Simulation summary

- tetragonal Ba4Al2Te2S5 (P4/mbm, No. 127), neutral point defect Vac_S: r2SCAN change in net magnetic moment per vacancy 0.00 Bohr magnetons
- CuCd2GaTe4 (I-42m): r2SCAN+rVV10 average electron effective mass 0.09 mₑ
- hexagonal barium zinc orthosilicate(0001) surface (P63, No. 173): r2SCAN (remark: may be polar) E_surf 1.11 J m⁻²
- cubic Mg4Pd7Ga6 (Im-3m, No. 229): r2SCAN crystal density 7.64 g/cm^3, signed distance to the hull of all other phases (positive above) 21 meV/atom, cohesive energy (E_coh) 3.71 eV/atom, total density of states (TDOS) at E_F 0.36 per eV per atom
- monoclinic Li3Ni4SbO8(10-1) surface (C2/m, No. 12): band alignment (HSE06, as a correction to r2SCAN+rVV10) (remark: a learned potential puts a cut that couldn't be used 0.60 J/m² lower) barrier height min(Φ_e, Φ_h) from GaAs at the HSE06 level 0.54 eV, VBO for holes coming from GaAs (HSE06, most stable face) 0.54 eV, E_CBM − E_CBM(GaAs) for the most stable facet in HSE06 1.30 eV
- tetragonal Cu5Ga9Se16(112) surface (P-4m2, No. 115): r2SCAN E_surf 0.46 J m⁻²
- RbNdW2O8 (C2/c): HSE06 (remark: 4f levels left out) calculated E_gap 5.30 eV
- cubic ordered In0.75Al0.25As (P-43m, No. 215), point defect Mn_In: the study of a defect (r2SCAN+rVV10, along one configuration coordinate) full width at half maximum of the defect emission at 300 K 0.21 eV, Huang–Rhys parameter S of the defect center 6.5
- rhombohedral Co2Pt3 (R-3m, No. 166): r2SCAN mean energy for a set of vacant lattice sites 1.27 eV
- monoclinic Cs2WF7 (C2/c, No. 15): r2SCAN+U (remark: the magnetic order is undecided) highest magnetic moment on any atom 0.47 Bohr magnetons, magnetization 0.06 T, energy gain of the FM state over the most stable alternative spin configuration 0.0 meV per magnetic atom
- cubic RhAsPo (P213, No. 198): r2SCAN+rVV10 bulk modulus 123 GPa
- Sn5O6 (P21/c): r2SCAN+rVV10 bulk modulus 34 GPa
- monoclinic La2PdGa3(20-1) surface (Cm, No. 8): r2SCAN r²SCAN adsorption energy E_ads of molecularly adsorbed N2 -0.62 eV
- monoclinic Cu2MgSiSeS3(010) surface (Cm, No. 8): r2SCAN E_surf 0.69 J m⁻²
- monoclinic Sb2OSe2 (C2/m, No. 12): HSE06 calculated minimum direct band gap 1.56 eV
- hexagonal ErMgPd (P-62m, No. 189): r2SCAN cell volume per atom 21.0 Å^3/atom